We ran r²SCAN on O_i in an m-HfO₂(010) stack with TiN(001) electrodes on both sides (at interface 2, 2.1 Å away from the last atomic plane of the electrode, 9.4×10¹³ cm⁻²) (remark: one site in one model; the defect moves or rebonds away from this site; includes another atom's leaving its site; not checked against measurements) and found that its E_f(EF,electrode) relative to molecular O₂ is -5.87 eV.
When Al on Ti's site in a stack of orthorhombic Hf0.5Zr0.5O2 between TiN(111) electrodes with 5.6 more O per nm² (in the electrode's outer plane at interface 1, at a site bonded to 3 N + 3 O, 6.3×10¹³ per cm²) is calculated with PBEsol (remark: one site in one model; not checked against measurements), the defect formation energy, Fermi level at that of the electrode, fcc Al and hcp Ti references is 1.42 eV.
We ran PBEsol on interstitial H in a stack of monoclinic HfO2(010) between W(110) electrodes with 5.6 more O per nm² (depth in electrode 3.3 Å (from interface 1), sheet density 9.4×10¹³ cm⁻²) (remark: one site in one model; not checked against measurements) and found that its E_f(EF,electrode) relative to molecular H₂ is 0.58 eV.
We ran HSE06 on N on O's site in a stack of amorphous HfO2 between TaN(001) electrodes with 4.8 more O per nm² (9.0 Å from the electrode's outer plane at interface 1, in the amorphous HfO2, at a site bonded to 3 Hf, 8.0×10¹³ per cm²) (remark: one site in one model; not checked against measurements) and found that its E_f at the electrode's EF (N₂ and O₂ molecule references) is 3.60 eV.
We ran PBEsol on one Si atom replacing Mo in the Mo(110)/a-Al₂O₃/Mo(110) structure with 6.2 added O per nm² (electrode surface layer at interface 1, local coordination 6×Mo + 3×O, areal concentration 8.9×10¹³ cm⁻²) (remark: one site in one model; not checked against measurements) and found that its formation energy at the electrode's Fermi level (against Si and bcc Mo) is -0.42 eV.
We ran r²SCAN on O interstitial in an amorphous ZrO₂ stack between TiN(001) electrodes with 5.2 nm⁻² excess O (at interface 2, 1.7 Å away from the last atomic plane of the electrode, 8.6×10¹³ cm⁻²) (remark: one site in one model; includes a wider rearrangement of the stack; not checked against measurements) and found that its E_f(EF,electrode) relative to molecular O₂ is -1.63 eV.
When N on O's site in a stack of monoclinic HfO2(001) between Ti3AlC(001) electrodes (1.7 Å from the electrode's outer plane at interface 1, at a site bonded to 2 Hf + 1 Ti, 7.5×10¹³ per cm²) is calculated with HSE06 (remark: one site in one model; the defect moves or rebonds away from this site; run without spin; not checked against measurements), the E_f at the electrode's EF (N₂ and O₂ molecule references) is 2.47 eV.
We ran HSE06 on interstitial F in a stack of orthorhombic Hf0.5Zr0.5O2 between W(001) electrodes (1.9 Å from the electrode's outer plane at interface 1, 7.5×10¹³ per cm²) (remark: one site in one model; not checked against measurements) and found that its E_f(EF,electrode) relative to molecular F₂ is -4.31 eV.